Calculated properties

Within SOGGA, Sr3VPO8 [No. 160] is found to have a calculated smallest valence-to-conduction band gap at the same k-point of 3.867 eV.
MgCd2S2Te [No. 156] (biaxial ε∥ = +4.5%, (0001) plane) was studied in DFT (r2SCAN), where its average volume per atom equals 29.2 Å³ per atom.